{"formula": "Rh2O3", "sg": "Pbcn", "case": "(100) surface, 10.8 Å film", "xc": "r2SCAN+SOC", "remark": "doubtful: it includes the strain energy of another functional's geometry", "γ_surf [J/m²]": 1.6}
{"formula": "Ba₂Pt₃Zn₆", "sg": "P6̄2m", "case": "(101̄0) slab, film 13.5 angstroms in thickness", "xc": "r2SCAN+SOC", "remark": "doubtful: it includes the strain energy of another functional's geometry", "γ_surf [J/m²]": 0.7}